We ran DFT-r2SCAN on Fe8Ga (space group I4/mmm) and found that its middle principal plasma frequency normalised by the highest is 0.91, its solar absorptance of a flat surface is 37 %, its visible light transmittance of a film 200 nm thick is 0.00 %, its LSPR quality factor −ε′/ε″ (λ = 555 nm) is 0.15, its power reflection coefficient at 555 nm is 56 % and its absolute reflectance anisotropy between polarizations at 555 nm is 1 points.
We ran linear response in r2SCAN on FeB-type titanium monosilicide and found that its electron-phonon coupling constant is 0.12.